Calculated properties

With r²SCAN, we obtain for ordered In0.8Al0.2As0.6Sb0.4 (No. 160) a near-Fermi-level density of states (DOS, window half-width ≈ 0.2 eV) of 0.030 states/eV per atom.
Calculations on a (001)-oriented surface of FeCu8 (No. 139) (t_film = 3.5 Å) with r²SCAN (remark: not the ground state; doubtful) yield a near-Fermi-level density of states (DOS, window half-width ≈ 0.2 eV) of 0.466 states/eV per atom.
With TM, we obtain for a (11-20)-oriented slab of MgScIr2Ga2 (ca. 9 Å thick, outermost gallium exchanged for indium) (remark: doubtful) a near-Fermi-level density of states (DOS, window half-width ≈ 0.2 eV) of 0.370 states/eV per atom.
Calculations on a (101)-oriented slab of RhAuIn4 (~7 Å slab cut parallel to {111} of the cubic parent structure, with Ga occupying the outermost In sites) with LDA (remark: doubtful) yield a near-Fermi-level density of states (DOS, window half-width ≈ 0.2 eV) of 0.611 states/eV per atom.
With rev-vdW-DF2, we obtain for NbW2S3Te3 (No. 8) a near-Fermi-level density of states (DOS, window half-width ≈ 0.2 eV) of 0.395 states/eV per atom.
Calculations on a (101)-oriented surface of Fe3Pt2Ni (No. 123) (t_film = 10.3 Å) with HSE06 yield a near-Fermi-level density of states (DOS, window half-width ≈ 0.2 eV) of 0.278 states/eV per atom, a degree of spin polarisation around EF of -22.87 % and a maximum site-projected spin moment of 3.525 μ_B.
Calculations on a (10-10)-oriented slab of SrMgGa4 (film thickness ~12 Å, plane indexed on the ordered lattice) with PBEsol (remark: doubtful) yield a near-Fermi-level density of states (DOS, window half-width ≈ 0.2 eV) of 0.395 states/eV per atom.
With HSE06, we obtain for a (010)-oriented surface of Y5TeSe5 (No. 12) (t_film = 8.6 Å) a near-Fermi-level density of states (DOS, window half-width ≈ 0.2 eV) of 0.293 states/eV per atom.